DFT results

We ran PET-MAD-S 1.6 (machine-learned potential) on tetragonal ordered W0.75Mo0.25O3 (space group I4mm) (at 4 GPa) and found that its V/N is 13.6 Å^3/atom. When rock-salt KF is calculated with GW (G0W0@PBE), the computed energy gap is 9.82 eV. Experimentally, it has a band gap of 11.0 eV.